[PBE] C40 NbSi2 [P6422]: formation energy = -0.6 eV per atom [measured: formation enthalpy = -32.1 kcal/mol (298 K)]
[PBE] Al1 Cl1 O1 [F-43m]: formation energy = -2.1 eV per atom [measured: Al1 Cl1 O1 (orthorhombic): formation enthalpy = -793.3 kJ/mol, or -2.741 eV/atom (298 K)]
[r²SCAN0] Cs2 F6 Li1 Lu1 [Fm-3m]: atomic volume = 17 Å^3/atom
[r2SCAN] Au1 Ce1 Ge1 [P6_3mc]: K0 = 84 GPa